Simulation summary

periclase (magnesium oxide), S on the O site, charge-neutral by PBEsol (partly with r²SCAN force constants) + T-matrix and Boltzmann transport (remark: the same calculation in r2SCAN missed its lab check) → lattice thermal conductivity κL (300 K, 1e17 defects/cm³) 54.2 W m⁻¹ K⁻¹, 300 K lattice thermal conductivity at a defect density of 1E18 cm-3 54.0 W m⁻¹ K⁻¹, κ_lat(300 K) at a defect concentration of 1×10¹⁹ cm⁻³ 52.2 W m⁻¹ K⁻¹, lattice thermal conductivity κL (300 K, 1e20 defects/cm³) 42.1 W m⁻¹ K⁻¹, lattice part of the thermal conductivity at 300 K with 1 × 10²¹ defects per cm³ 23.9 W m⁻¹ K⁻¹
3C-silicon carbide, P on the Si site, q = +1, without phonon-carrier scattering by r²SCAN + T-matrix and Boltzmann transport (remark: this method missed its lab check on dopants that give free carriers; the defect's scattering is probably a little low) → lattice thermal conductivity κL (300 K, 1e17 defects/cm³) 505 W m⁻¹ K⁻¹, 300 K lattice thermal conductivity at a defect density of 1E18 cm-3 505 W m⁻¹ K⁻¹, κ_lat(300 K) at a defect concentration of 1×10¹⁹ cm⁻³ 503 W m⁻¹ K⁻¹, lattice thermal conductivity κL (300 K, 1e20 defects/cm³) 483 W m⁻¹ K⁻¹, lattice part of the thermal conductivity at 300 K with 1 × 10²¹ defects per cm³ 380 W m⁻¹ K⁻¹
α-Al2O3 (R-3c), In on Al's site, charge -2, In relaxed off the site, no free-carrier scattering, averaged over directions by r²SCAN + T-matrix and Boltzmann transport (remark: this method missed its lab check on dopants that give free carriers; the defect's scattering is probably a little low; may not be converged in the phonon mesh) → lattice thermal conductivity κL (300 K, 1e17 defects/cm³) 39.5 W m⁻¹ K⁻¹, 300 K lattice thermal conductivity at a defect density of 1E18 cm-3 39.1 W m⁻¹ K⁻¹, κ_lat(300 K) at a defect concentration of 1×10¹⁹ cm⁻³ 36.3 W m⁻¹ K⁻¹, lattice thermal conductivity κL (300 K, 1e20 defects/cm³) 25.2 W m⁻¹ K⁻¹, lattice part of the thermal conductivity at 300 K with 1 × 10²¹ defects per cm³ 10.9 W m⁻¹ K⁻¹
indium gallium zinc oxide (ZnInGaO4) (R3m), Na on the Zn site, ordered structure, charge state -1, phonon-carrier scattering neglected, directionally averaged by PBEsol (partly with r²SCAN force constants) + T-matrix and Boltzmann transport (remark: the same calculation in r2SCAN missed its lab check on dopants that give free carriers; the defect's scattering is probably a little low; the change in the bonds probably reaches beyond the atoms calculated; the real, disordered material conducts heat much less well) → lattice thermal conductivity κL (300 K, 1e17 defects/cm³) 23.2 W m⁻¹ K⁻¹, 300 K lattice thermal conductivity at a defect density of 1E18 cm-3 23.2 W m⁻¹ K⁻¹, κ_lat(300 K) at a defect concentration of 1×10¹⁹ cm⁻³ 23.0 W m⁻¹ K⁻¹, lattice thermal conductivity κL (300 K, 1e20 defects/cm³) 21.4 W m⁻¹ K⁻¹, lattice part of the thermal conductivity at 300 K with 1 × 10²¹ defects per cm³ 14.8 W m⁻¹ K⁻¹